DFT results

The (001) surface plane of In2 Ni1 Y1 (Cmcm, No. 63) (3.6 Å thick film) was studied in r2SCAN meta-GGA, where its surface energy equals 1.4 J/m^2.
The (100) surface of BeHgS2 (Pna21) (9.6 Å film) was studied in DFT (PBEsol), where its surface energy equals 0.4 J/m^2.
Within HSE06 hybrid DFT, the (110) surface plane of Ag1 Y5 (P4/mmm, No. 123) (7.5 Å thick film) (remark: doubtful: it includes the strain energy of another functional's geometry) is found to have a surface energy of 0.9 J/m^2.
The (001) surface plane of cotunnite-type MnF₂ (10.3 Å thick film) was studied in r2SCAN meta-GGA (remark: not the ground state; doubtful: the cells may differ in a second way, such as a distortion that only some of them made, so their differences needn't come from the stated change), where its surface energy equals 0.3 J/m^2.